[DFT (LDA)] Al7Pt3 [Im-3m], biaxial ε_∥ = -3%, (110) plane: calculated band-gap energy = 0.00 eV